DFT results

When Ca3FeO4 [Pm-3m] is calculated with PBEsol+DMFT, the largest persistent d-electron local moment in the paramagnet is 3.890 Bohr magnetons and the maximum short-time (τ = 0) d-shell moment is 3.905 Bohr magnetons. We ran PBEsol+DMFT on F6GaInMn(11-20) [P312] (5.4 Å film) and found that its largest persistent d-electron local moment in the paramagnet is 4.922 Bohr magnetons and its maximum short-time (τ = 0) d-shell moment is 4.930 Bohr magnetons.